[r2SCAN-D4/SMD//B3LYP-D4 with no outer waters] aqueous conversion of [Pb(C2H4NO2)(OH)(H2O)] (distorted seesaw, singlet, ligand bound by 1 amine N and 1 carboxyl O) to [Pb(C2H4NO2)(OH)(H2O)2] (seesaw, singlet, ligand bound by 1 carboxyl O), balanced by liquid water; ligand, in any protonation state: glycinate (remark: not checked against measurements): ΔG⦵ at 25 °C = 24.6 kJ/mol
[rev-vdW-DF2//r2SCAN+rVV10] hydroxylated α-Al2O3(0001), with 15.3 bridging OH per nm², reaction O-H* + O-Al(iBu)2* → (O)2Al(iBu)* + isobutane (later ligand exchange; following O-H* + Al(iBu)3 → O-Al(iBu)2* + isobutane; the grafted Al is bonded to one O and one OH of the surface), 1.37 nm² cell (remark: not checked against measurements): energy of the separated products relative to the initial state = 0.24 eV, ΔEr (to separated products, best site found) = -1.47 eV, surface reaction energy before desorption of the gaseous product = -0.13 eV, ΔE_des (gaseous product) = 0.37 eV
[HSE] W on Hf's site near the interface of amorphous HfO2 on amorphous SiO2, 0.3 Å into the amorphous HfO2 from interface 2, at a site bonded to 7 O (remark: one site in one model; not converged with the cell's size; this method missed its lab check): (+1/0) charge transition level above the VBM of amorphous SiO2 = 3.71 eV, conduction band minimum of amorphous SiO2 minus the (+1/0) charge transition level = 3.76 eV
[LAK ΔSCF on r2SCAN geometries] a-InZnO (In:Zn = 2:1), O atom (neighbours In at 2.06 Å (which has 5 O), In at 2.08 Å (5 O), In at 2.09 Å (4 O); 2.54 Å from the defect) at an O vacancy with one H 3.3 Å away (charge -1; as H on metal; the missing O was bonded to 3 In and 1 Zn; the metals nearest to the vacant site are In at 1.8 Å, In at 1.9 Å, In at 2.0 Å, In at 3.4 Å and In at 3.5 Å) (remark: not checked against measurements; a learned potential made the glass; metals trap two of the electrons, and in HSE06 such forms are almost never as stable as charge +1; without the cell's charged background, about 0.2 eV higher per unit of positive charge): core-electron binding energy shift ΔCEBE of O 1s from the O mean in the defect-free film = -0.87 eV
[rev-vdW-DF2//r2SCAN+rVV10] H2 adsorbed on bare monoclinic HfO2(001), coverage 0.95 per nm², intact (remark: the surface is metastable, as it has a lower form): adsorption energy (negative if bound) = -0.17 eV
[RPBE//r2SCAN+rVV10] SiO2(101) (α-cristobalite, 4.9 single silanols/nm²), reaction Ga-O-H* + GaMe3 → Ga-O-GaMe2* + CH4 (next cycle's ligand exchange; following O-H* + GaMe3 → O-GaMe2* + CH4 and then O-GaMe2* + H2O → O-GaMe(OH)* + CH4 and then O-GaMe(OH)* + H2O → O-Ga(OH)2* + CH4; the grafted Ga is bonded to one O and one OH of the surface), 1.63 nm² cell (remark: r2SCAN+rVV10 missed its lab check on barriers; a higher saddle may lie on the way; a lower path may exist; the starting surface has a lower form): reaction barrier with respect to the adsorbed initial state = 0.98 eV, transition state energy ETS referenced to the non-interacting reactants = 0.83 eV, E(TS) − E(adsorbed products) = 1.61 eV
[RPBE on rescaled r2SCAN geometries] hafnium disilicide (Cmcm, #63), free-standing (001) slab, 1.82 nm thick,, 10 atomic layers: g(EF), electronic density of states per atom at the Fermi level = 0.266 states/(eV atom)
[PBEsol on rescaled r2SCAN geometries] Al1 Mo3 (Pm-3n, #223), interstitial phosphorus atom (P_i), most stable site, P next to 3 Mo and 2 Al, host Mo displaced off the lattice sites, P taken from PH3 with release of H2 (remark: not checked against measurements): solution energy without ZPE correction = 4.12 eV, ΔE_sol (with r2SCAN ZPE correction) = 3.97 eV